First-principles data

non-crystalline InGaZnO<sub>4</sub> carrying 6.9 OH per nm² of surface, N atom (in C4H13N2OSn; bonded to 2 C and Sn) of the adsorbed product of the step O-Sn(NMe2)3* + H2O → O-Sn(NMe2)2(OH)* + HNMe2 (earlier: Sn(NMe2)4 binds at O-H and loses NMe2 as HNMe2), adsorption density 0.86 nm⁻² by r2SCAN ΔSCF on r2SCAN+rVV10 geometries (remark: not checked against measurements; one small patch, and a learned potential made the glass; the surface is metastable, as it has a lower form; the product may have lower forms) → core-level N 1s binding-energy shift (relative to N bonded to 2 C and Sn in gaseous Sn(NMe2)4) -1.34 eV, initial-state part of the N 1s shift (relative to N bonded to 2 C and Sn in gaseous Sn(NMe2)4) -0.47 eV, final-state (screening) part of the N 1s shift (relative to N bonded to 2 C and Sn in gaseous Sn(NMe2)4) -0.87 eV
Si<sub>3</sub>N<sub>4</sub>/Al<sub>0.25</sub>Ga<sub>0.75</sub>N stack with interfaces on the polar Al<sub>0.25</sub>Ga<sub>0.75</sub>N faces, N atom (bonded to 1 H at 1.00 Å and 2 Si at 1.67 to 1.73 Å; bonded to the added H; 3.9 Å into the amorphous Si3N4 from the interface at the N face (000-1) of Al0.25Ga0.75N) at interstitial H (charge +1; 4.7 Å into the amorphous Si3N4 from the interface at the N face (000-1) of Al0.25Ga0.75N) in a stack by HSE06 ΔSCF (remark: atoms' shifts narrowly missed their lab check; one small model of the interface; includes this model's interface dipole) → core-level N 1s binding-energy shift (relative to the mean line inside the Al0.25Ga0.75N without the defect) 0.40 eV
OH-terminated m-HfO<sub>2</sub>(001) (7.6 bridging OH nm⁻²), N atom (in C3H8HfN; bonded to 2 C and Hf) of the adsorbed product of the step O-H* + (O)2Hf(NEtMe)2* → (O)3Hf(NEtMe)* + HNEtMe (earlier: Hf(NEtMe)4 binds at O-H and loses NEtMe as HNEtMe, then the grafted group loses NEtMe as HNEtMe to another O-H), adsorption density 0.95 nm⁻² by r2SCAN ΔSCF on r2SCAN+rVV10 geometries (remark: not checked against measurements; the product may have lower forms) → core-level N 1s binding-energy shift (relative to N bonded to 2 C and Hf in gaseous Hf(NEtMe)4) -0.02 eV, initial-state part of the N 1s shift (relative to N bonded to 2 C and Hf in gaseous Hf(NEtMe)4) 0.66 eV, final-state (screening) part of the N 1s shift (relative to N bonded to 2 C and Hf in gaseous Hf(NEtMe)4) -0.68 eV
hydroxyl-covered (0001) face of alpha-Al<sub>2</sub>O<sub>3</sub> bearing 15.3 bridged OH groups per square nanometre, N atom (in a molecule with no bond to the surface; bonded to 2 C and Mo; one of 2 alike) of intact adsorbed Mo(NtBu)2(NMe2)2, adsorption density 0.73 nm⁻² by PBEsol ΔSCF on r2SCAN+rVV10 geometries (remark: not checked against measurements) → core-level N 1s binding-energy shift (relative to N bonded to 2 C and Mo in gaseous Mo(NtBu)2(NMe2)2) -0.70 eV
α-cristobalite SiO2(101) with 4.9 single silanols per nm², N atom (in CH5InN; bonded to 2 H and In; accepting an H bond from O) of the adsorbed product of the step O-InMe2* + NH3 → O-InMe(NH2)* + CH4 (earlier: InMe3 binds at O-H and loses Me as CH4), coverage 0.61 per nm² by r2SCAN ΔSCF on r2SCAN+rVV10 geometries (remark: not checked against measurements; the product may have lower forms) → core-level N 1s binding-energy shift (relative to N bonded to 3 H in gaseous NH3) -1.18 eV, initial-state part of the N 1s shift (relative to N bonded to 3 H in gaseous NH3) 1.11 eV, final-state (screening) part of the N 1s shift (relative to N bonded to 3 H in gaseous NH3) -2.29 eV
AlN (aluminum nitride), N vacancy neighboring a Hf-for-Al substitution (V<sub>N</sub>–Hf<sub>Al</sub>), charge -2, atom: N with 3 Al at 1.85 to 1.89 Å and 1 Hf at 2.18 Å, 2.2 Å from the defect by r2SCAN ΔSCF (remark: such values missed their lab check) → core-level N 1s binding-energy shift (relative to the perfect crystal) -1.31 eV, initial-state part of the N 1s shift (relative to the perfect crystal) -1.04 eV, final-state (screening) part of the N 1s shift (relative to the perfect crystal) -0.27 eV
ZnSe (zinc(II) selenide), N-for-Se substitution neighboring a Cl-for-Se substitution (N<sub>Se</sub>–Cl<sub>Se</sub>), charge 0, atom: N with 4 Zn at 1.92 to 1.99 Å, part of the defect by r2SCAN ΔSCF (remark: such values missed their lab check) → core-level N 1s binding-energy shift (relative to N on Se's site at charge -1) 0.43 eV, initial-state part of the N 1s shift (relative to N on Se's site at charge -1) 0.41 eV, final-state (screening) part of the N 1s shift (relative to N on Se's site at charge -1) 0.02 eV
GaN (gallium(III) nitride), interstitial H neighboring an In-for-Ga substitution (H<sub>i</sub>–In<sub>Ga</sub>), charge -1, atom: N with 3 Ga at 1.89 to 1.95 Å and 1 In at 2.14 Å, 2.1 Å from the defect by HSE06 ΔSCF on r2SCAN geometries (remark: such values missed their lab check) → core-level N 1s binding-energy shift (relative to the perfect crystal) -1.02 eV
β-Si3N4 (space group P63/m), Au on Si's site, charge -3, atom: N with 2 Si at 1.62 Å and 1 Au at 2.46 Å, 2.5 Å from the defect by r2SCAN ΔSCF (remark: such values missed their lab check) → core-level N 1s binding-energy shift (relative to the same site in the perfect crystal) -3.70 eV, core-level N 1s binding-energy shift (relative to the mean over N's sites in the perfect crystal) -4.00 eV, initial-state part of the N 1s shift (relative to the same site in the perfect crystal) -3.43 eV, final-state (screening) part of the N 1s shift (relative to the same site in the perfect crystal) -0.27 eV
Si3N4 on Si(001), N atom (bonded to 3 Si at 1.75 to 1.77 Å; 2.2 Å from the defect's centre; 4.4 Å into the amorphous Si3N4 from the interface) at interstitial H (charge -1; 4.6 Å into the amorphous Si3N4 from the interface) in a stack by r2SCAN ΔSCF on HSE06 geometries (remark: atoms' shifts narrowly missed their lab check; one small model of the interface) → core-level N 1s binding-energy shift (relative to the same atom without the defect) -0.38 eV
Si<sub>3</sub>N<sub>4</sub> with an overlayer of SiO<sub>2</sub>, N atom (bonded to 1 N at 1.45 Å and 2 Si at 1.69 to 1.73 Å; 2.6 Å from the defect's centre; 5.2 Å into the amorphous Si3N4 from the interface) at interstitial O (charge 0; 2.9 Å into the amorphous Si3N4 from the interface) in a stack by HSE06 ΔSCF (remark: atoms' shifts narrowly missed their lab check; one small model of the interface; atoms move off their sites) → core-level N 1s binding-energy shift (relative to the same atom without the defect) 1.28 eV
bare monoclinic ZrO2(-111), N atom (bonded to 2 C and Ta; one of 3 alike) of intact adsorbed Ta(NMe2)5, coverage 0.75 per nm² by HSE06 ΔSCF on r2SCAN+rVV10 geometries (remark: not checked against measurements; partly dissociated, with a bond stretched by over 18%) → core-level N 1s binding-energy shift (relative to N bonded to 2 C and Ta in gaseous Ta(NMe2)5, a mean over 5 such atoms) 0.21 eV
h-boron nitride, Be-for-B substitution neighboring an Al-for-B substitution (Be<sub>B</sub>–Al<sub>B</sub>), at the measured lattice, charge -1, atom: N with 2 B at 1.44 to 1.67 Å, 1 Be at 1.62 Å and 1 Al at 1.77 Å, part of the defect by PBEsol ΔSCF on r2SCAN geometries (remark: such values missed their lab check) → core-level N 1s binding-energy shift (relative to the perfect crystal) -1.81 eV
fluorinated anatase TiO<sub>2</sub>(101) surface holding 5.2 bridging and 5.2 terminal F per nm², N atom (bonded to 2 C, and to Ti of the surface) of intact adsorbed pyridine, adsorption density 0.86 nm⁻² by PBEsol ΔSCF on r2SCAN+rVV10 geometries (remark: not checked against measurements) → core-level N 1s binding-energy shift (relative to N bonded to 2 C in gaseous pyridine) 1.35 eV
Si<sub>4</sub>O<sub>5</sub>N<sub>2</sub> layer on the (001) surface of silicon, N atom (bonded to 1 H at 1.03 Å and 3 Si at 1.79 to 1.90 Å; bonded to the added H; 0.5 Å into the amorphous Si4O5N2 from the interface) at a regular Si-Si bond with added 2 H (charge +2; 0.6 Å into the Si from the interface) in a stack by r2SCAN ΔSCF on HSE06 geometries (remark: atoms' shifts narrowly missed their lab check; one small model of the interface) → core-level N 1s binding-energy shift (relative to the same atom without the defect) 2.88 eV